Calculated properties

When C_N–Si_B in cubic boron nitride (space group F-43m, No. 216) (charge +1, spin 1/2, about C3v symmetry, nucleus: B with 4 N at 1.56 Å, 2.83 Å from the atom with the most spin, mean of 3 alike) is calculated with r2SCAN on HSE06 geometries (remark: probably depends on the cell's size; in a test radical the isotropic part was over 25% off the all-electron value), the isotropic ¹¹B hyperfine coupling constant is -5.33 MHz and the dipolar hyperfine coupling T of ¹¹B (A∥ = a_iso + 2T) is 0.33 MHz.